First-principles data

Cs₂CdICl₃ (#11) was studied in HSE06, where its calculated VBM–CBM gap equals 4.72 eV.